formula	system	theory	remark	log10 of the net rate per site in s⁻¹, ignoring competing reactions (150 °C)	log10 of the net rate per site in s⁻¹, ignoring competing reactions (250 °C)	log10 of the net rate per site in s⁻¹, ignoring competing reactions (350 °C)	log10 of the net rate per site in s⁻¹, ignoring competing reactions (450 °C)
OH-terminated amorphous HfO2 (6.7 OH nm⁻²)	reaction O-H* + InCp → O-In* + CpH (InCp = (cyclopentadienyl)indium), in-plane cell area 1.19 nm², pressure of the gas 10 Pa	transition-state theory on optB88-vdW//r2SCAN+rVV10	r2SCAN+rVV10 missed its lab check on sticking probabilities; one patch of a glass that a learned potential made	2.3	1.9	1.6	1.4